At the r2SCAN level, a neutral native Cl interstitial (Cl_{i}) in BiCdCl6K (P312) (supercell size: 27 atoms, reference: pure elements) shows a defect formation energy of 0.80 eV.